Simulation summary

GGA-PBE run on LaCuOSe (P4/nmm), -2% (001) biaxial strain finished: strain energy Es = 7.012 meV atom⁻¹, avg. in-plane stress (+ = tension) = -3.058 GPa
PET-OMat-S (machine-learned potential) run on TaTiSi₂ (R3̄m), -1% (0001) biaxial strain finished: strain energy Es = 0.754 meV atom⁻¹, avg. in-plane stress (+ = tension) = -0.792 GPa
PET-MAD-S 1.6 (machine-learned potential) run on LiAgF₂ (Cm), -2.4% strain applied along the [100] axis finished: strain energy Es = 1.174 meV atom⁻¹, stress along the uniaxial loading direction (positive for tension) = -1.301 GPa
GGA-PBE run on Ga4AlAs4Sb (Imm2), -1.2% uniaxial strain along [001] finished: strain energy Es = 0.765 meV atom⁻¹, stress along the uniaxial loading direction (positive for tension) = -0.800 GPa
MACE-MPA-0 (machine-learned potential) run on NbO2 (I41/amd), +3% uniaxial strain along [001], other dimensions held finished: strain energy Es = 7.249 meV atom⁻¹, stress along the uniaxial loading direction (positive for tension) = 6.175 GPa
MACE-MPA-0 (machine-learned potential) run on ZrTi4N5 (R-3m), -0.8% biaxial strain in the (0001) plane finished: strain energy Es = 1.833 meV atom⁻¹, avg. in-plane stress (+ = tension) = -3.661 GPa
GGA-PBEsol run on Li₂SnN₂ (P3̄m1), +3.38% shear deformation between [0001] and [11̄00] finished: strain energy Es = 3.256 meV atom⁻¹, shear stress component = 3.072 GPa
Tersoff (force field) run on β-quartz SiO₂, (0001)-plane biaxial strain: +3%, cell clamped out of plane finished: strain energy Es = 18.11 meV atom⁻¹, avg. in-plane stress (+ = tension) = 6.475 GPa
SevenNet-0 (machine-learned potential) run on MoReSe₄, freestanding sheet, in-plane uniaxial ε = +1.6%, ⊥ shortest lattice translation, other dimensions kept constant finished: strain energy Es = 1.660 meV atom⁻¹, σ2D (uniaxial, tensile positive) = 1.022 N/m
DFT-LDA run on ScAlO₃ (C2/m), +0.75% (001) biaxial strain finished: strain energy Es = 1.108 meV atom⁻¹, avg. in-plane stress (+ = tension) = 2.632 GPa
PET-MAD-S 1.6 (machine-learned potential) run on Be₂Zn₃S₄Se (R3m), +2.4% strain applied along the [112̄0] axis finished: strain energy Es = 3.360 meV atom⁻¹, stress along the uniaxial loading direction (positive for tension) = 2.459 GPa
SevenNet-l3i5 (machine-learned potential) run on Zn₅S₃Se₂ (R3m), +3% shear deformation between [112̄0] and [11̄00] finished: strain energy Es = 1.527 meV atom⁻¹, shear stress component = 0.754 GPa
PET-OMAD-S (machine-learned potential) run on MoB (I41/amd), -0.8% biaxial strain in the (001) plane finished: strain energy Es = 2.134 meV atom⁻¹, avg. in-plane stress (+ = tension) = -4.258 GPa
PET-OMat-S+D3(BJ) (machine-learned potential) run on VNbO5 (Pm), -0.8% biaxial strain in the (001) plane finished: strain energy Es = 1.460 meV atom⁻¹, avg. in-plane stress (+ = tension) = -2.309 GPa
PET-OMat-S+D3(BJ) (machine-learned potential) run on AuAlSe₂ (Pmn2₁), uniaxially strained by +2.4% along [100], zero transverse strain finished: strain energy Es = 4.303 meV atom⁻¹, stress along the uniaxial loading direction (positive for tension) = 2.451 GPa
GGA-PBE run on ScInN₂ (R3̄m), +1.2% (0001) biaxial strain finished: strain energy Es = 4.191 meV atom⁻¹, avg. in-plane stress (+ = tension) = 4.747 GPa
SevenNet-l3i5+D3(BJ) (machine-learned potential) run on WMoS₂Se₂ (Pm), -4.5% (001) biaxial strain finished: strain energy Es = 60.11 meV atom⁻¹, avg. in-plane stress (+ = tension) = -12.60 GPa
SevenNet-0 (machine-learned potential) run on Mg2ZnO3 (I4/mmm), -0.8% uniaxial strain along [100] finished: strain energy Es = 0.462 meV atom⁻¹, stress along the uniaxial loading direction (positive for tension) = -1.848 GPa
GGA-PBEsol run on Na3Cl2Br (P-6m2), -1.5% biaxial strain in the (0001) plane finished: strain energy Es = 1.761 meV atom⁻¹, avg. in-plane stress (+ = tension) = -0.816 GPa
SevenNet-l3i5 (machine-learned potential) run on Cd2HgF6 (Immm), +2% biaxial strain in the (100) plane, other dimensions held finished: strain energy Es = 6.696 meV atom⁻¹, avg. in-plane stress (+ = tension) = 3.597 GPa
GFN1-xTB (tight binding) run on Ge₄Si (Imma), -2.25% (010) biaxial strain finished: strain energy Es = 10.02 meV atom⁻¹, avg. in-plane stress (+ = tension) = -2.877 GPa
AM05 run on MoSeTe, freestanding sheet, isotropic in-plane strain of +0.75% finished: strain energy Es = 1.577 meV atom⁻¹, mean normal membrane stress (tension positive) = 0.994 N/m
PET-OMAD-S (machine-learned potential) run on AgZn3 (P-6m2), +3.6% biaxial strain in the (0001) plane, other dimensions held finished: strain energy Es = 21.32 meV atom⁻¹, avg. in-plane stress (+ = tension) = 5.938 GPa
PET-OMat-S (machine-learned potential) run on TaSi₃C₄ (Cm), +1% (100) biaxial strain finished: strain energy Es = 2.517 meV atom⁻¹, avg. in-plane stress (+ = tension) = 3.755 GPa